Computed values

* InAlAs2 (space group Pmn2_1): GW (G₀W₀@PBE) theoretical band gap 1.3 eV